Computed values

We ran r2SCAN molecular dynamics on the recoil ejection of Hf from the surface of reconstructed, unterminated monoclinic HfO2 (001) (kick along the outward normal to the Hf atom, which has 5 Hf-O bonds to the surface and lies 0.92 Å below the highest atom, 1.06 nm² cell at 0 K, one trajectory after a recoil of 15.09 eV, the departing fragment being the kicked atoms with any ligands that hung on them, less any that have broken away) (remark: may be off, as the trajectory didn't conserve energy well) and found that its magnetic moment within the departing fragment's atomic spheres (at 14.41 fs) is 0.00 μB, its magnetic moment within the departing fragment's atomic spheres (at 26.91 fs) is 0.00 μB, its magnetic moment within the departing fragment's atomic spheres (at 43.64 fs) is 0.00 μB, its magnetic moment within the departing fragment's atomic spheres (at 61.62 fs) is 0.00 μB, its magnetic moment within the departing fragment's atomic spheres (at 79.62 fs) is 0.00 μB and its magnetic moment within the departing fragment's atomic spheres (at 104.89 fs) is 0.00 μB.
We ran r2SCAN molecular dynamics on the recoil ejection of W from the surface of clean W(110) surface after addition of 7.1 F/nm² (kick along the outward normal to the W atom, which has 10 W-W and 2 W-F bonds to the surface and lies 1.55 Å below the highest atom, 0.85 nm² cell at 0 K, one trajectory after a recoil of 11.98 eV, the departing fragment being the kicked atoms with any ligands that hung on them, less any that have broken away) and found that its magnetic moment within the departing fragment's atomic spheres (at 15.68 fs) is 0.00 μB, its magnetic moment within the departing fragment's atomic spheres (at 33.09 fs) is 1.43 μB, its magnetic moment within the departing fragment's atomic spheres (at 51.88 fs) is 2.72 μB, its magnetic moment within the departing fragment's atomic spheres (at 74.77 fs) is 3.22 μB, its magnetic moment within the departing fragment's atomic spheres (at 97.65 fs) is 3.33 μB and its magnetic moment within the departing fragment's atomic spheres (at 127.07 fs) is 3.84 μB.